Computed values

Crystal & Space group & Method & Electric field gradient V_zz at Y [×10²¹ V/m²] & Yttrium electric field gradient (EFG) asymmetry parameter \\
\hline
C3In3Nb4Y2 & No. 15 & r2SCAN & 3.69 & 0.64 \\